Simulation summary

Sr3ZnCuO5 (space group Imm2) by PBEsol+DMFT -> maximum instantaneous local moment of a d shell 0.662 μB
MoSSe3Ti (space group P3m1, No. 156), -0.8% (0001) biaxial strain by PBEsol+DMFT (remark: doubtful: differences from other cells or methods may come from unequal k-meshes, smearings or other settings) -> maximum instantaneous local moment of a d shell 1.481 μB, quasiparticle mass enhancement 1/Z 1.075